formula & symmetry & system & method & remark & result \\
\hline
the gas-phase reaction Si(CH3)3(NHSi(CH3)3) + Si(CH3)(OSiH3)3 → Si(CH3)4 + Si(CH3)3(NHSi(OSiH3)3) & - & second reactant: a molecular model of a methyl; surface modeled: a low-k organosilicate & transition-state theory with Eckart tunneling on r²SCAN-D4//ωB97X-D3(BJ) & not checked against measurements & common logarithm of the high-pressure limiting rate coefficient in cm³ molecule⁻¹ s⁻¹ at 100 °C -53.0; common logarithm of the high-pressure limiting rate coefficient in cm³ molecule⁻¹ s⁻¹ at 200 °C -45.8; common logarithm of the high-pressure limiting rate coefficient in cm³ molecule⁻¹ s⁻¹ at 300 °C -41.1; common logarithm of the high-pressure limiting rate coefficient in cm³ molecule⁻¹ s⁻¹ at 400 °C -37.7 \\
gas-phase reaction NbCl4I → NbCl4 + I & - & - & ωB97M-V//PBE0-D3(BJ) & not checked against measurements; unsure, as CCSD(T) disagrees & BDE_298 111.6 kJ/mol; ΔG (298 K, 1 bar) 70 kJ/mol; ΔG (500 K, 1 bar) 43 kJ/mol; ΔG (700 K, 1 bar) 15 kJ/mol \\
reactant complex of the gas-phase protolysis Co(tmeda)Cl2 + N2H4 → Co(NH2NH)(tmeda)Cl + HCl & - & quartet; tmeda: tetramethylethylenediamine & ωB97X-D3(BJ) & - & entropy difference ΔS vs. free reactants (298 K, 1 bar) -171.7 J/(mol K); Hirshfeld charge of the first reactant fragment -0.16 e; net unpaired spin population on the atoms from the first reactant 2.94 \\
BaRhIn₂ & Cmcm, No. 63 & r2SCAN cell and atomic positions, with b > c > a & r²SCAN & - & vF (Fermi-surface average) 6.10 ×10⁵ m/s \\
aqueous conversion of [Sc(C2H5O7P2)(OH)(H2O)3]⁻ (distorted octahedral, singlet, ligand bound by 2 phosphoryl O, protonated at alcohol O and phosphoryl O) to [Sc(C2H4O7P2)(H2O)4]⁻ (octahedral, singlet, ligand bound by 2 phosphoryl O, protonated at alcohol O) & - & balanced by liquid water; ligand, in any protonation state: 1-hydroxyethane-1,1-diphosphonate & ωB97M-V/SMD//B3LYP-D4 with no outer waters & not checked against measurements & ΔG° at 25 °C 14.8 kJ/mol \\
MgO & Fm-3m & Li on Mg's site & HSE & not checked against measurements & zero-phonon energy for electron capture at a centre of charge 0 6.15 eV; relaxation energy for electron capture in charge state 0 1.06 eV; mean phonon energy Eph for capture of an electron by the 0 charge state 68 meV; lower bound on the electron–phonon coupling strength (Huang–Rhys S) for electron capture at defect charge 0 15.4; classical electron capture barrier for charge state 0 6.15 eV; emission peak energy for radiative electron capture in charge state 0 5.10 eV \\
alpha-quartz SiO2 & P3221 & Fe on Si's site & HSE & less sure for a partly filled d or f shell; the host's gap may be too narrow; this method missed its lab check & (+1/0) charge transition level above the VBM 0.49 eV; donor ionization energy (+1/0) 7.33 eV; acceptor ionization energy (0/−1) 2.29 eV; (0/−1) charge transition level below the CBM 5.52 eV; (−1/−2) charge transition level above the VBM 7.02 eV; (−1/−2) charge transition level below the CBM 0.80 eV \\
zinc blende Al0.67Sc0.33N with Gd on 8.33% of the cation sites & - & stress-free, one quasi-random Al28Sc16Gd4N48 cell & r²SCAN & not checked against measurements & ΔE relative to wurtzite 126.3 meV per formula unit \\
wurtzite Al₀.₇₅Sc₀.₂₅N with oxygen substituted on 6.25% of anion sites and a compensating cation-vacancy concentration of 2.08% of cation sites & - & stress-free, single Al₃₅Sc₁₂N₄₅O₃ special quasirandom structure, collective polarization reversal through the hexagonal-BN-like intermediate & HSE06 on r²SCAN+rVV10 geometries & not checked against measurements & energy barrier for polarization reversal 124.5 meV per formula unit \\
dissociation of adsorbed CH₃CH₂C into CH₃CHC* and H* on Si-terminated TaSi₂(101̄2) & - & - & harmonic transition-state theory on optB88-vdW//rev-vdW-DF2 & the same calculation in rev-vdW-DF2 missed its lab check on barriers & 200 °C forward rate constant, log10(k/s⁻¹) 5.7; 300 °C forward rate constant, log10(k/s⁻¹) 7.0; 400 °C forward rate constant, log10(k/s⁻¹) 7.9; log10 kb (s⁻¹ per site, unit coverages) at 300 °C 7.3 \\
Si_Ni at the (110) twin boundary of MnP-type NiSi & - & substituting on the most open Ni site, one antisite atom per 0.68 nm² & r²SCAN & not checked against measurements & impurity segregation energy with respect to a substitutional lattice site in bulk NiSi (negative if bound) -0.44 eV \\
In₂O₃ (amorphous) & - & O atom (bonded to 3 In; 3.26 Å from the defect) at an O vacancy holding two H (charge +2; as one H on metal and a hydroxyl; the missing O was bonded to 4 In; nearest metals In at 2.1 Å, In at 2.5 Å, In at 2.8 Å, In at 2.9 Å and In at 3.5 Å) & LAK on r²SCAN geometries & such values missed their lab check; a learned potential made the glass & ¹⁷O quadrupole coupling C_Q (eQV_zz/h) 3.66 MHz \\
SiH2(NMe2)2 adsorbed on bare cubic TaN(100), distorted & - & intact molecule, surface coverage 0.65 nm^-2 & r²SCAN+rVV10 & the thin slab distorts; the surface is metastable, as it has a lower form & slab deformation energy 0.51 eV; ΔE_def of the adsorbate 2.25 eV; E_int between the deformed adsorbate and surface -5.86 eV; Ec^nl contribution to E_ads -0.85 eV \\
a-Si₂N₂O with coverages of 1.7 nm⁻² for NH₂, 3.4 nm⁻² for OH and 3.4 nm⁻² for NH & - & etch step (*NH)2(*O)Si(OH) + HF(g) → (*NH)2(*O)SiF + H2O(g) (HF replacing OH, with a neighbouring group of the surface as the proton's relay), at the Si atom initially bonded to two O (1.62, 1.66 Å) and two N (1.70, 1.73 Å), 1.62 Å bond cleaved, 1.18 nm² surface cell & r²SCAN+rVV10 & its edge-sharing tetrahedra may be unusually reactive; one patch of a glass that a learned potential made; one site of one small amorphous model; the surface is metastable, as it has a lower form & calculated thin-slab band gap including surface states after the reaction step and removal of any gaseous product 4.44 eV \\
Cu & Fm-3m & randomly placed Si atoms on Cu sites, 2.9 per 100 lattice sites & GGA-PBEsol & - & Fermi-level DOS per atom 0.30 states/(eV atom) \\
gaseous Zr2(C6H15NSi)2(NMe2)4 in the saturated vapor over solid Zr2(C6H15NSi)2(NMe2)4 (C6H15NSi has SMILES CC(C)(C)[Si](C)(C)[N-2]) & - & molecular crystal, space group P21/c, 2 formula units per primitive cell & r²SCAN-D4//rev-vdW-DF2 & the same calculation in rev-vdW-DF2 missed its lab check on differences between like compounds; melting and decomposition are ignored; this method overstates metal-organics' vapor pressures, on average over tenfold; a very soft mode may overstate the entropy and pressure & mol. frac. at temp. where VP is 1 Torr 1 \\